First-principles data

[HSE06 on r2SCAN geometries] amorphous InGaZnO4 of low density (5.53 g/cm³), In atom (neighbours O at 2.15, 2.18, 2.20, 2.23 and 2.33 Å; H at 1.84 Å; nearest metal In at 3.15 Å; 1.84 Å from the defect) at interstitial H (charge -1; as H on metal; nearest metals In at 1.8 Å, In at 2.3 Å, Ga at 3.2 Å, Zn at 3.5 Å and Ga at 3.5 Å) (remark: such values missed their lab check, which had only other elements; a learned potential made the glass; usually not the lowest form at this charge): ¹¹⁵In quadrupole coupling C_Q (eQV_zz/h) = -140 MHz, electric-field-gradient (EFG) asymmetry η = 0.41